First-principles data

* monoclinic ScPt2Al2 (P2_1/m, monoclinic): r2SCAN main component Vzz of the EFG tensor at Sc 7.04 ×10²¹ V/m², asymmetry parameter of the electric field gradient at Sc 0.04, Sc quadrupolar coupling magnitude 37.4 MHz, highest zero-field quadrupole resonance frequency of the Sc nuclei 8.02 MHz
* monoclinic Sr8PtCu2 (C2/m, monoclinic): r2SCAN+rVV10 main component Vzz of the EFG tensor at Cu 2.62 ×10²¹ V/m², asymmetry parameter of the electric field gradient at Cu 1, Cu quadrupolar coupling magnitude 13.9 MHz, highest zero-field quadrupole resonance frequency of the Cu nuclei 8.05 MHz
* orthorhombic Na3Ca2NbO6 (Fddd, orthorhombic): r2SCAN main component Vzz of the EFG tensor at Ca 2.85 ×10²¹ V/m², asymmetry parameter of the electric field gradient at Ca 0.18, Ca quadrupolar coupling magnitude 2.81 MHz, highest zero-field quadrupole resonance frequency of the Ca nuclei 0.601 MHz, main component Vzz of the EFG tensor at Nb -1.55 ×10²¹ V/m², asymmetry parameter of the electric field gradient at Nb 0.57
* monoclinic Ag6Au2In (C2/c, monoclinic): r2SCAN main component Vzz of the EFG tensor at In -3.94 ×10²¹ V/m², asymmetry parameter of the electric field gradient at In 0.97, In quadrupolar coupling magnitude 73.6 MHz, highest zero-field quadrupole resonance frequency of the In nuclei 11.3 MHz
* tetragonal Mn2WAl (P4/mmm, tetragonal): r2SCAN main component Vzz of the EFG tensor at Mn -2.56 ×10²¹ V/m², asymmetry parameter of the electric field gradient at Mn 0.60, Mn quadrupolar coupling magnitude 20.4 MHz, highest zero-field quadrupole resonance frequency of the Mn nuclei 5.77 MHz, main component Vzz of the EFG tensor at Al 1.23 ×10²¹ V/m², asymmetry parameter of the electric field gradient at Al 0.00
* rhombohedral Ca2Ag12Ga5 (R-3m, rhombohedral): r2SCAN main component Vzz of the EFG tensor at Ca 1.21 ×10²¹ V/m², asymmetry parameter of the electric field gradient at Ca 0.00, Ca quadrupolar coupling magnitude 1.19 MHz, highest zero-field quadrupole resonance frequency of the Ca nuclei 0.255 MHz
* monoclinic Ca2ScPuO6 (P2_1/c, monoclinic): r2SCAN+U main component Vzz of the EFG tensor at Ca -2.76 ×10²¹ V/m², asymmetry parameter of the electric field gradient at Ca 0.57, Ca quadrupolar coupling magnitude 2.73 MHz, highest zero-field quadrupole resonance frequency of the Ca nuclei 0.564 MHz, main component Vzz of the EFG tensor at Sc 1.07 ×10²¹ V/m², asymmetry parameter of the electric field gradient at Sc 0.46
* trirutile Cr2TeO6: r2SCAN+U main component Vzz of the EFG tensor at Cr 0.97 ×10²¹ V/m², asymmetry parameter of the electric field gradient at Cr 0.24, Cr quadrupolar coupling magnitude 3.53 MHz, highest zero-field quadrupole resonance frequency of the Cr nuclei 1.78 MHz, main component Vzz of the EFG tensor at Te -3.41 ×10²¹ V/m², asymmetry parameter of the electric field gradient at Te 0.12
* tetragonal SrPt4Ge2 (P4_2/mnm, tetragonal): r2SCAN main component Vzz of the EFG tensor at Sr 3.44 ×10²¹ V/m², asymmetry parameter of the electric field gradient at Sr 0.63, Sr quadrupolar coupling magnitude 25.4 MHz, highest zero-field quadrupole resonance frequency of the Sr nuclei 4.09 MHz, main component Vzz of the EFG tensor at Ge 5.13 ×10²¹ V/m², asymmetry parameter of the electric field gradient at Ge 0.07
* rhombohedral MgAu12Al6 (R-3, rhombohedral): r2SCAN main component Vzz of the EFG tensor at Mg 2.13 ×10²¹ V/m², asymmetry parameter of the electric field gradient at Mg 0.00, Mg quadrupolar coupling magnitude 10.3 MHz, highest zero-field quadrupole resonance frequency of the Mg nuclei 3.08 MHz, main component Vzz of the EFG tensor at Al 2.42 ×10²¹ V/m², asymmetry parameter of the electric field gradient at Al 0.99
* Ag6Au2Se3S (C2): r2SCAN main component Vzz of the EFG tensor at S 2.61 ×10²¹ V/m², asymmetry parameter of the electric field gradient at S 0.07, S quadrupolar coupling magnitude 4.37 MHz, highest zero-field quadrupole resonance frequency of the S nuclei 2.19 MHz
* tetragonal HfZrPdAg (P4mm, tetragonal): r2SCAN main component Vzz of the EFG tensor at Ag -4.36 ×10²¹ V/m², asymmetry parameter of the electric field gradient at Ag 0.00
* rhombohedral samarium triformate (R3m, rhombohedral): r2SCAN main component Vzz of the EFG tensor at H 2.39 ×10²¹ V/m², asymmetry parameter of the electric field gradient at H 0.06, H quadrupolar coupling magnitude 0.165 MHz, highest zero-field quadrupole resonance frequency of the H nuclei 0.126 MHz, main component Vzz of the EFG tensor at C 4.50 ×10²¹ V/m², asymmetry parameter of the electric field gradient at C 0.63
* orthorhombic Ba2GaSbS5 (Pnma, orthorhombic): r2SCAN+rVV10 main component Vzz of the EFG tensor at Ba 2.15 ×10²¹ V/m², asymmetry parameter of the electric field gradient at Ba 0.99, Ba quadrupolar coupling magnitude 12.3 MHz, highest zero-field quadrupole resonance frequency of the Ba nuclei 7.05 MHz, main component Vzz of the EFG tensor at Ga 4.93 ×10²¹ V/m², asymmetry parameter of the electric field gradient at Ga 0.93
* Au6In2Si (R-3m): r2SCAN main component Vzz of the EFG tensor at In -15.3 ×10²¹ V/m², asymmetry parameter of the electric field gradient at In 0.00, In quadrupolar coupling magnitude 286 MHz, highest zero-field quadrupole resonance frequency of the In nuclei 47.7 MHz, main component Vzz of the EFG tensor at Si 3.08 ×10²¹ V/m², asymmetry parameter of the electric field gradient at Si 0.00
* trigonal CaYGa2Al2 (P-3m1, trigonal): r2SCAN main component Vzz of the EFG tensor at Ca -0.17 ×10²¹ V/m², asymmetry parameter of the electric field gradient at Ca 0.00, Ca quadrupolar coupling magnitude 0.171 MHz, highest zero-field quadrupole resonance frequency of the Ca nuclei 0.037 MHz, main component Vzz of the EFG tensor at Y 1.63 ×10²¹ V/m², asymmetry parameter of the electric field gradient at Y 0.00
* elpasolite Cs2KEuF6: r2SCAN main component Vzz of the EFG tensor at Cs 0.082 ×10²¹ V/m², asymmetry parameter of the electric field gradient at Cs 0.00, Cs quadrupolar coupling magnitude 0.0068 MHz, highest zero-field quadrupole resonance frequency of the Cs nuclei 0.0015 MHz, main component Vzz of the EFG tensor at K -0.29 ×10²¹ V/m², asymmetry parameter of the electric field gradient at K 0.00
* MgIr2Ga (P4/mmm): r2SCAN main component Vzz of the EFG tensor at Mg 0.49 ×10²¹ V/m², asymmetry parameter of the electric field gradient at Mg 0.00, Mg quadrupolar coupling magnitude 2.34 MHz, highest zero-field quadrupole resonance frequency of the Mg nuclei 0.701 MHz, main component Vzz of the EFG tensor at Ga -1.72 ×10²¹ V/m², asymmetry parameter of the electric field gradient at Ga 0.00
* trigonal CsNpVCl6 (P312, trigonal): r2SCAN+U main component Vzz of the EFG tensor at Cs -5.88 ×10²¹ V/m², asymmetry parameter of the electric field gradient at Cs 0.00, Cs quadrupolar coupling magnitude 0.487 MHz, highest zero-field quadrupole resonance frequency of the Cs nuclei 0.104 MHz, main component Vzz of the EFG tensor at V -0.37 ×10²¹ V/m², asymmetry parameter of the electric field gradient at V 0.00
* orthorhombic ordered InTe0.75Se0.25 (Pmn2_1, orthorhombic): r2SCAN+rVV10 main component Vzz of the EFG tensor at Se -21.4 ×10²¹ V/m², asymmetry parameter of the electric field gradient at Se 0.63
* monoclinic C8H6O3W (P2_1/c, monoclinic): r2SCAN+rVV10 main component Vzz of the EFG tensor at W 8.14 ×10²¹ V/m², asymmetry parameter of the electric field gradient at W 0.46
* tetragonal La8GeSb5 (I-4, tetragonal): r2SCAN+rVV10 main component Vzz of the EFG tensor at Ge 4.70 ×10²¹ V/m², asymmetry parameter of the electric field gradient at Ge 0.00, Ge quadrupolar coupling magnitude 22.3 MHz, highest zero-field quadrupole resonance frequency of the Ge nuclei 3.71 MHz
* orthorhombic Y2RhGe3 (Pmm2, orthorhombic): r2SCAN main component Vzz of the EFG tensor at Rh 11.0 ×10²¹ V/m², asymmetry parameter of the electric field gradient at Rh 0.31
* BiSnSbO6 (P-31c): r2SCAN main component Vzz of the EFG tensor at Bi -6.47 ×10²¹ V/m², asymmetry parameter of the electric field gradient at Bi 0.00, Bi quadrupolar coupling magnitude 66.0 MHz, highest zero-field quadrupole resonance frequency of the Bi nuclei 11.0 MHz, main component Vzz of the EFG tensor at Sn 6.70 ×10²¹ V/m², asymmetry parameter of the electric field gradient at Sn 0.00